Simulation summary

crystal & space group & method & elastic stiffness c33 [GPa] & elastic stiffness c44 [GPa] & elastic stiffness c66 [GPa] & observed \\
\hline
dhcp La & P6_3/mmc & MS2 & 52.9 & 14.2 & 15.1 & - \\
half-Heusler NbFeSb & - & r2SCAN0 & 208 & 58.5 & 58.5 & - \\
C14 TiCr2 & P6_3/mmc & DFT-PBEsol & 313 & 60.3 & 93.0 & - \\
CeB6 & Pm-3m & revPBE+D3 & 504 & 75.4 & 75.4 & C44 = 81 GPa (single crystal, 200 K, ultrasonic) \\